Computed values

Compound & Method & Remark & Result \\
\hline
gas-phase reaction Si(NMe2)3(OEt) → SiH(NMe2)3 + MeCHO & ωB97M-V//PBE0-D3(BJ) & not checked against measurements & enthalpy of activation at 298 K (one step) 298.4 kJ/mol; Gibbs activation energy of the one-step reaction at 298 K and 1 bar 302 kJ/mol; Gibbs activation energy of the one-step reaction at 500 K and 1 bar 304 kJ/mol; Gibbs activation energy of the one-step reaction at 700 K and 1 bar 305 kJ/mol \\
homogeneous gas reaction MoF₅ + H → MoF₄ + HF (abstraction by H) & r²SCAN-D4//ωB97X-D3(BJ) & the same calculation in ωB97M-V missed its lab check on activation energies & TS enthalpy relative to isolated reactants (triplet surface, T = 298 K) 14.3 kJ/mol \\
gas-phase reaction HfCl3(OMe) → HfHCl3 + HCHO & ωB97M-V//PBE0-D3(BJ) & not checked against measurements; the saddle lies below the separated products & enthalpy of activation at 298 K (one step) 247.6 kJ/mol; Gibbs activation energy of the one-step reaction at 298 K and 1 bar 247 kJ/mol; Gibbs activation energy of the one-step reaction at 500 K and 1 bar 245 kJ/mol; Gibbs activation energy of the one-step reaction at 700 K and 1 bar 242 kJ/mol \\
exchange reaction SiH₂I₂(g) + Zn(C₂H₅)₂(g) → SiH₂ICH₂CH₃(g) + Zn(C₂H₅)I(g) & r²SCAN-D4//ωB97X-D3(BJ) & not checked against measurements & activation enthalpy at 298 K relative to the separated reactants on the singlet surface 51.7 kJ/mol \\